Simulation summary

Task: estimate the PBEsol result for Ti4NbN4 (space group No. 87).
Answer: lowest Γ-point phonon frequency excluding acoustic modes (imaginary reported as negative) 203.9 cm⁻¹